transition-state theory on optB88-vdW//r2SCAN+rVV10 run on amorphous SiO2 with 4.1 OH/nm², reaction [C2H3O2]* + AlMe3 → Me* + [C2H3O2]AlMe2 (AlMe3 = trimethylaluminium) at a full inhibitor layer of acetic acid (bound by AcOH + OH* → C2H3O2* + H2O; 3.4 per nm²), less one molecule per cell,, 1.45 nm² supercell, gas pressure 10 Pa (remark: not checked against measurements; from a constrained structure, not a true saddle; one patch of a glass that a learned potential made; the slab has a lower form; with estimated vibrations) finished: log10 of the net rate per site in s⁻¹, ignoring competing reactions (150 °C) = -1.2, log10 of the net rate per site in s⁻¹, ignoring competing reactions (250 °C) = -1.2, log10 of the net rate per site in s⁻¹, ignoring competing reactions (350 °C) = -1.1